Calculated properties

1. CdIn2O6Sn (R3, no. 146), ε_[1-100] = +3%, uniaxial: PBEsol energy relative to the unstrained cell 5.774 meV/atom, uniaxial stress, positive in tension 4.798 GPa
2. SnGe7C2 (I-4m2), +2% biaxial strain in the (100) plane: LDA energy relative to the unstrained cell 7.658 meV/atom, mean in-plane stress, positive in tension 3.391 GPa
3. Mg2Si (Fm-3m), +3% biaxial strain in the (110) plane: r2SCAN energy relative to the unstrained cell 15.75 meV/atom, mean in-plane stress, positive in tension 3.765 GPa
4. Mo2SSe7W2 (Cm, no. 8), ε_[001] = -1%, uniaxial: r2SCAN+D3(BJ) energy relative to the unstrained cell 1.213 meV/atom, uniaxial stress, positive in tension -1.939 GPa
5. gamma-NOTa, ε_[001] = -3%, uniaxial: PBEsol energy relative to the unstrained cell 10.57 meV/atom, uniaxial stress, positive in tension -8.123 GPa
6. zinc blende cadmium sulfide (F-43m, no. 216), ε_[111] = +1.6%, uniaxial: Stillinger-Weber (force field) energy relative to the unstrained cell 2.182 meV/atom, uniaxial stress, positive in tension 1.760 GPa
7. CdSe4SnZn (I-4, no. 82), (001)-plane biaxial strain: +2%: r2SCAN energy relative to the unstrained cell 2.904 meV/atom, mean in-plane stress, positive in tension 0.825 GPa
8. Cs2ZnF5 (P4/mmm), +2% biaxial strain in the (001) plane: PBEsol energy relative to the unstrained cell 1.611 meV/atom, mean in-plane stress, positive in tension 0.587 GPa
9. B3NP2 (Imm2, no. 44), ε_[010] = +1.5%, uniaxial: GFN1-xTB (tight binding) energy relative to the unstrained cell 3.030 meV/atom, uniaxial stress, positive in tension 6.548 GPa
10. A15 Cr3Ge, (111)-plane biaxial strain: -4.5%, cell clamped out of plane: CHGNet 0.3.0 (machine-learned potential) energy relative to the unstrained cell 78.67 meV/atom, mean in-plane stress, positive in tension -29.07 GPa
11. AlTa4W5 (P4/mmm, no. 123), (001)-plane biaxial strain: -1%: SevenNet-0 (machine-learned potential) energy relative to the unstrained cell 1.764 meV/atom, mean in-plane stress, positive in tension -1.603 GPa
12. cubic double perovskite strontium aluminum tantalate, ε_[001] = -1.2%, uniaxial: LDA energy relative to the unstrained cell 1.575 meV/atom, uniaxial stress, positive in tension -3.747 GPa
13. Ga2GeMgN4 (I-42m, no. 121), ε_[001] = -1.5%, uniaxial: r2SCAN energy relative to the unstrained cell 1.050 meV/atom, uniaxial stress, positive in tension -1.894 GPa
14. BaHMgP (P63mc, no. 186), (0001)-plane biaxial strain: -3%: r2SCAN energy relative to the unstrained cell 14.24 meV/atom, mean in-plane stress, positive in tension -3.413 GPa
15. BeHF (I212121), -3% biaxial strain in the (100) plane: rVV10 energy relative to the unstrained cell 5.072 meV/atom, mean in-plane stress, positive in tension -2.244 GPa
16. NaYO2 (P63/mmc), +2% uniaxial strain along [11-20]: TM energy relative to the unstrained cell 3.050 meV/atom, uniaxial stress, positive in tension 3.752 GPa